DFT results

| Compound | Case | Functional | Remark | Result |
|---|---|---|---|---|
| pristine AlN (10-10) facet | surface Al atom (bonded to 3 N, and to O of the adsorbate; level with the adsorbate-free surface's top heavy atom; Al-N 1.78 to 1.90 Å, Al-adsorbate O 1.87 Å; one of 2 alike) beside reacted dicobalt hexacarbonyl tert-butylacetylene (rearranged), at a coverage of 0.59/nm² | HSE06 ΔSCF on r2SCAN+rVV10 geometries | its lab check passed, but had no case like this; its calibration, in a metal, may not carry over; other products may be lower | EB(Al 2p3/2) (adsorbate-free surface E_vac = 0, calibrated to one experimental line) 77.72 eV |
| bare Al(111) | surface Al atom (bonded to 9 Al, and to N of the adsorbate; level with the adsorbate-free surface's top heavy atom; one of 3 alike) beside the adsorbed product of the step NH2* → NH* + H* (earlier: NH2 is adsorbed alone), coverage 0.91 per nm² | RPBE ΔSCF on r2SCAN+rVV10 geometries | its lab check passed, but had no case like this; the product may have lower forms | EB(Al 2p3/2) (EF = 0, calibrated to one experimental line) 72.92 eV; Al 2p3/2 BE shift from the substrate signal 0.28 eV |
| hydroxylated α-Al2O3(0001) (15.3 bridging OH/nm²) | Al atom (in C4H10AlO; bonded to O and C, and to 2 O of the surface) of the adsorbed product of the step O-AlEt2* + H2O2 → O-AlEt(OEt)* + H2O (earlier: AlEt3 monomer binds at O-H and loses Et as C2H6), at a coverage of 0.73/nm² | r2SCAN ΔSCF on r2SCAN+rVV10 geometries | its lab check passed, but had no case like this; its calibration, in a metal, may not carry over; the product may have lower forms | EB(Al 2p3/2) (adsorbate-free surface E_vac = 0, calibrated to one experimental line) 77.40 eV |